Computed values

[DFT-HSE06] La2WO6 (Pmn21): calculated least direct gap = 4.41 eV, calculated band gap with spin-orbit coupling = 4.37 eV, density = 6.86 g/cm³, energy above competing phases = 7 meV/atom
[DFT-r2SCAN] Li2Hf3N4 (P63mc): volume = 10.7 Å³/atom
[DFT-r2SCAN] Ti6Ir2C5 (R-3m): shear modulus = 149 GPa, Young's modulus = 373 GPa
[DFT-r2SCAN] Pd3Pb3Bi4 (P4/m), (110) slab: surface energy = 0.49 J/m2